Calculated properties

monoclinic O6 Re1 Ta1 [P21], Ag interstitial / DFT-r2SCAN (remark: may include the filling of a band) / Ag binding energy (one added atom) -0.27 eV
K2Na2TlHg2VS8 [P2], interstitial Ag / r²SCAN+rVV10 / Ag binding energy (one added atom) -0.66 eV / relaxation volume of one Ag interstitial 29.0 Å³ / change in the cell's net magnetic moment due to a single silver interstitial 1 Bohr magnetons